Computed values

- Li2Fe2MoO5 (Cm): r²SCAN+U largest atomic moment 3.70 μB, magnetisation 0.00 T, size of the spin polarisation at Fermi level 0.0 %, lead of parallel spins over the best other order -120 meV per magnetic atom
- VLiH2 (P4/mmm, #123): r2SCAN largest atomic moment 1.76 μB, magnetisation 0.00 T, size of the spin polarisation at Fermi level 0.0 %, lead of parallel spins over the best other order -569 meV per magnetic atom
- Mn5Ca2Ge3 (I4/mmm, #139): r2SCAN (remark: the magnetic order is undecided) largest atomic moment 3.58 μB, magnetisation 0.17 T, size of the spin polarisation at Fermi level 6 %, lead of parallel spins over the best other order -129 meV per magnetic atom
- Mn4Fe3ZnC2 (R-3m): r2SCAN largest atomic moment 3.90 μB, magnetisation 0.00 T, size of the spin polarisation at Fermi level 0.0 %, lead of parallel spins over the best other order -35 meV per magnetic atom
- FeW2Si2 (Immm, #71): r2SCAN (remark: the magnetic order is undecided) largest atomic moment 0.81 μB, magnetisation 0.10 T, size of the spin polarisation at Fermi level 27 %, lead of parallel spins over the best other order 1 meV per magnetic atom
- GaNiCoZr (F-43m, #216): r2SCAN largest atomic moment 1.49 μB, magnetisation 0.41 T, size of the spin polarisation at Fermi level 86 %, lead of parallel spins over the best other order 25.6 meV per magnetic atom
- MnYGe (Pnma, #62): r2SCAN largest atomic moment 3.81 μB, magnetisation 0.00 T, size of the spin polarisation at Fermi level 0.0 %, lead of parallel spins over the best other order -70 meV per magnetic atom
- Hf3Fe4LuO12 (P21/m, #11): r²SCAN+U largest atomic moment 3.91 μB, magnetisation 0.00 T, lead of parallel spins over the best other order -28 meV per magnetic atom